Simulation summary

* Ba1 O10 Sc2 Si3 (P21/m), for T = 300 K: r2SCAN frequency at 50% cumulative lattice thermal conductivity for 100 nm grains 78 cm⁻¹, frequency at 90% cumulative lattice thermal conductivity for 100 nm grains 341 cm⁻¹
* Al1 Cu1 S4 Sn1 (Imma), for T = 600 K: r2SCAN frequency at 50% cumulative lattice thermal conductivity for 100 nm grains 56 cm⁻¹, frequency at 90% cumulative lattice thermal conductivity for 100 nm grains 194 cm⁻¹
* BaAu2O4 (I41/a), at 300 K: r2SCAN frequency at 50% cumulative lattice thermal conductivity for 100 nm grains 63 cm⁻¹, frequency at 90% cumulative lattice thermal conductivity for 100 nm grains 150 cm⁻¹
* magnesium orthotellurate (Mg3TeO6) (R-3), for T = 300 K: r2SCAN frequency at 50% cumulative lattice thermal conductivity for 100 nm grains 102 cm⁻¹, frequency at 90% cumulative lattice thermal conductivity for 100 nm grains 254 cm⁻¹
* Ga4 In2 O9 (P-3c1), for T = 300 K: r2SCAN frequency at 50% cumulative lattice thermal conductivity for 100 nm grains 85 cm⁻¹, frequency at 90% cumulative lattice thermal conductivity for 100 nm grains 210 cm⁻¹
* Au1 F5 Pd1 (P-1), for T = 300 K: r2SCAN frequency at 50% cumulative lattice thermal conductivity for 100 nm grains 51 cm⁻¹, frequency at 90% cumulative lattice thermal conductivity for 100 nm grains 202 cm⁻¹
* γ′-gallium monoselenide (R-3m), for T = 600 K: r2SCAN+rVV10 frequency at 50% cumulative lattice thermal conductivity for 100 nm grains 60 cm⁻¹, frequency at 90% cumulative lattice thermal conductivity for 100 nm grains 110 cm⁻¹
* Al1 I1 O6 Pb1 (P312), for T = 300 K: r2SCAN frequency at 50% cumulative lattice thermal conductivity for 100 nm grains 106 cm⁻¹, frequency at 90% cumulative lattice thermal conductivity for 100 nm grains 353 cm⁻¹
* Au1 P1 Sr2 (P21/m), for T = 300 K: r2SCAN+rVV10 frequency at 50% cumulative lattice thermal conductivity for 100 nm grains 40 cm⁻¹, frequency at 90% cumulative lattice thermal conductivity for 100 nm grains 140 cm⁻¹
* Ir1 Mn1 O6 Zn1 (P-31c), for T = 600 K: r2SCAN+U frequency at 50% cumulative lattice thermal conductivity for 100 nm grains 80 cm⁻¹, frequency at 90% cumulative lattice thermal conductivity for 100 nm grains 273 cm⁻¹
* HfP2S6 (R3), at 300 K: r2SCAN+rVV10 frequency at 50% cumulative lattice thermal conductivity for 100 nm grains 50 cm⁻¹, frequency at 90% cumulative lattice thermal conductivity for 100 nm grains 85 cm⁻¹
* O2 Sn1 Zn1 (C2/m), for T = 300 K: r2SCAN frequency at 50% cumulative lattice thermal conductivity for 100 nm grains 64 cm⁻¹, frequency at 90% cumulative lattice thermal conductivity for 100 nm grains 163 cm⁻¹